First-principles data

Calculations on orthorhombic Mg4Mn4Sn2SiGe (Imm2) with DFT-r2SCAN yield a mean distance from Sn to its 4 nearest neighbours of 2.739 Å.